When the (130) facet of BaYCuTe<sub>3</sub> (barium yttrium copper telluride) (Cmcm, No. 63) is calculated with r2SCAN, the VBM depth below vacuum is 4.2 eV.
We ran r2SCAN on B<sub>4</sub>As<sub>3</sub>P(211) surface (I-42m, No. 121) and found that its γ<sub>surf</sub> is 1.7 J m-2.
We ran r2SCAN+rVV10 on LiYS<sub>2</sub> (lithium yttrium sulfide) (R-3m, No. 166) and found that its formation energy per atom is -2.1 eV/atom.
We ran r2SCAN on Rb<sub>2</sub>CaHfO<sub>4</sub> (rubidium calcium hafnium oxide) (P2/c, No. 13) and found that its theoretical minimum direct band gap is 4.30 eV.
When the (133) surface of Fe2Pd7 (Fmmm) is calculated with RPBE, the ΔE_O (RPBE) is 0.39 eV.
When Sr2HfO4 (Pbam) (ion: Cu, by: interstitial, directions: 1) is calculated with HSE06 (on a learned potential's structures, which DFT didn't relax again where its forces were small, with any size correction from that potential's own relaxations, and in HSE06's lattice) (remark: here with no correction for the supercell's size), the E<sub>m</sub> (Cu_i, lowest-barrier path, HSE06) is 0.87 eV.
When Sr<sub>2</sub>CaO<sub>3</sub> (strontium calcium oxide) (P-3m1, No. 164) is calculated with an optimally tuned hybrid with spin-orbit coupling, the theoretical band gap is 5.8 eV.
When Bi2SiO5 (Cmc21) is calculated with r2SCAN, the V/N is 14 Å³ per atom.
We ran r2SCAN on Ba<sub>2</sub>Zr<sub>9</sub>C<sub>6</sub>Bi<sub>4</sub> (R-3, No. 148) and found that its formation energy per atom is -0.9 eV/atom.
When intermetallic YMgSn (I4/mmm, No. 139) is calculated with r2SCAN, the bulk modulus K is 62 GPa.
When 1T-tin diselenide is calculated with r2SCAN+rVV10, the bulk modulus K is 33 GPa.
We ran G₀W₀@r2SCAN, with spin-orbit coupling where it matters, averaged at 300 K, over all directions on 1T-tin disulfide (start: r²SCAN, carriers: electrons) and found that its mean effective mass of conduction electrons from one-shot GW is 0.45 m0.